## tetragonal TaCuP2 (tantalum copper phosphide) (I-42d)
r²SCAN results
magnetic moment: 0.0 Bohr magnetons per atom